Simulation summary

V4FeP [I422] | r2SCAN meta-GGA | density: 6.40 g/cm³ | cohesive energy: 4.88 eV/atom | states at Fermi level: 0.615 per eV per atom
orthorhombic lanthanum titanium trioxide | r2SCAN meta-GGA | density: 6.27 g/cm³ | energy above competing phases: -18 meV/atom | cohesive energy: 6.95 eV/atom | states at Fermi level: 0.09 per eV per atom
RuIr2S4 [C2/m] | r2SCAN meta-GGA | density: 8.96 g/cm³ | cohesive energy: 4.96 eV/atom | states at Fermi level: 0.327 per eV per atom
K2Pd3Se4 [Fmmm] | r2SCAN meta-GGA | density: 5.08 g/cm³ | energy above competing phases: -43 meV/atom | cohesive energy: 3.49 eV/atom
Cs3SnF5 [Pm] | r2SCAN meta-GGA | density: 4.51 g/cm³ | cohesive energy: 3.83 eV/atom
Fe5CoP2 [P1] | r2SCAN meta-GGA | density: 7.36 g/cm³ | cohesive energy: 4.62 eV/atom | states at Fermi level: 0.613 per eV per atom
Li4MoTc2O12 [Pnma] | r2SCAN meta-GGA | density: 3.66 g/cm³ | energy above competing phases: 11 meV/atom | cohesive energy: 5.06 eV/atom
Sr2OsO5 [C2/c] | r2SCAN meta-GGA | density: 6.72 g/cm³ | energy above competing phases: 53 meV/atom | cohesive energy: 5.46 eV/atom
URh2Si2 [I4/mmm] | GGA-PBE | density: 10.19 g/cm³ | energy above competing phases: -65 meV/atom | cohesive energy: 6.19 eV/atom | states at Fermi level: 1.01 per eV per atom
AgNiCl3 [R-3] | r2SCAN meta-GGA | density: 4.37 g/cm³ | energy above competing phases: 33 meV/atom | cohesive energy: 3.15 eV/atom
FeTiCl5 [C2/m] | r2SCAN+U+rVV10 | density: 2.89 g/cm³ | energy above competing phases: 5 meV/atom
MgSO4·5H2O [P-1] | r2SCAN+rVV10 | density: 2.00 g/cm³ | energy above competing phases: 0 meV/atom | cohesive energy: 3.97 eV/atom [expt.: density 1.904 g/cm³ (pentahydrite, X-ray)]
Y4GeTe4 [P-3m1] | r2SCAN+rVV10 | density: 5.54 g/cm³ | energy above competing phases: 54 meV/atom | cohesive energy: 5.02 eV/atom
Na2Mg3C6Cl8 [P-3m1] | r2SCAN+rVV10 | density: 2.23 g/cm³ | energy above competing phases: 22 meV/atom | cohesive energy: 4.88 eV/atom | states at Fermi level: 0.00 per eV per atom
NaC9 [Cmmm] | r2SCAN+rVV10 | density: 2.05 g/cm³ | energy above competing phases: 16 meV/atom | cohesive energy: 7.04 eV/atom | states at Fermi level: 0.19 per eV per atom
beta-elemental tin, no spin | r2SCAN+rVV10 | density: 7.26 g/cm³ | cohesive energy: 3.39 eV/atom | states at Fermi level: 0.429 per eV per atom [expt.: Sn (I41/amd): cohesive energy 3.13 eV per atom (0 K); Sn (white tin, I41/amd): density 7.29 g/cm³ (288 K)]
BaFe(PO4)2 [C2/m] | r2SCAN+U | density: 3.93 g/cm³ | energy above competing phases: 53 meV/atom | states at Fermi level: 0.24 per eV per atom
CsAlGe3O8 [P-1] | r2SCAN meta-GGA | density: 4.67 g/cm³ | energy above competing phases: 35 meV/atom | cohesive energy: 5.11 eV/atom
CsNaSiO3 [C2/m] | r2SCAN meta-GGA | density: 3.56 g/cm³ | cohesive energy: 4.93 eV/atom
PdIF [Pca2_1] | r2SCAN+rVV10 | density: 6.74 g/cm³ | energy above competing phases: 60 meV/atom | cohesive energy: 3.05 eV/atom
ThCl4 [I41/a] | r2SCAN+rVV10 | density: 4.70 g/cm³ | energy above competing phases: -365 meV/atom | cohesive energy: 4.91 eV/atom [expt.: density 4.64 g/cm³ (tetragonal); ThCl4 (I41/amd): cohesive energy 4.75 eV per atom (heats of formation)]
K2Mn(SeO3)2 [R-3m] | r2SCAN+U | density: 3.78 g/cm³
LiYTe2 [P21/m] | GGA-PBE | density: 4.71 g/cm³ | energy above competing phases: 18 meV/atom | cohesive energy: 3.96 eV/atom
KB2F7 [C2] | GGA-PBE | density: 1.62 g/cm³ | energy above competing phases: 7 meV/atom | cohesive energy: 5.08 eV/atom